Simulation summary

Task: estimate the linear response in PBEsol result for ThBeGa2B (I4mm).
Answer: electron-phonon coupling λ 0.41

Q: What does r²SCAN give for NaLi2(N3)3 (R-3c)?
A: The density is 1.88 g/cm³ and the cohesive energy is 4.09 eV/atom.